Calculated properties

formula; symmetry; case; functional; D(E) averaged from about 0.4 eV below to about 0.4 eV above E_F [states/eV per atom]
Ta6NbN7; Pm; Ti on the Ta site (TiTa) (site 2 of 3), site fraction 1/12; DFT-HSE06; 0.208